DFT results

Q: What does PBEsol give for cubic Pt₃Ga₇ in Im3̄m (remark: doubtful)?
A: The DOS within ~0.4 eV of EF is 0.281 states/eV per atom.

Q: What does r²SCAN give for Ti4Si3Ge in Fmmm?
A: The DOS within ~0.4 eV of EF is 0.564 states/eV per atom.

Q: What does GFN1-xTB (tight binding) give for hexagonal Mo₃ReS₈ in P6̄m2 (+2% uniaxial deformation along [112̄0], cell otherwise fixed)?
A: The DOS within ~0.4 eV of EF is 0.198 states/eV per atom, the E(ε) − E(0) is 2.920 meV per atom and the σ (uniaxial, tension positive) is 2.614 GPa.

Q: What does PBEsol give for monoclinic VPt₇Si₅Ge₃ in Pm?
A: The DOS within ~0.4 eV of EF is 0.389 states/eV per atom.

Task: estimate the LDA result for HfZr2TaN4 in P3m1.
Answer: DOS within ~0.4 eV of EF 0.324 states/eV per atom

Q: What does r²SCAN give for tetragonal Cr₂As in P4/nmm (remark: doubtful)?
A: The DOS within ~0.4 eV of EF is 0.800 states/eV per atom and the maximum atom-resolved spin moment is 2.356 Bohr magnetons.
Measurements on Cr2As (P4/nmm) find an ordered moment of 1.34 μB (Cu2Sb type, for Cr, M(II) site).

Q: What does AM05 give for orthorhombic MgAl in Imma?
A: The DOS within ~0.4 eV of EF is 0.421 states/eV per atom.

Q: What does GFN1-xTB (tight binding) give for hexagonal ordered Ta₀.₅Nb₀.₅WSe₄ in P6̄m2 (-1.5% uniaxial deformation along [112̄0], cell otherwise fixed)?
A: The DOS within ~0.4 eV of EF is 0.527 states/eV per atom, the E(ε) − E(0) is 1.677 meV per atom and the σ (uniaxial, tension positive) is -1.928 GPa.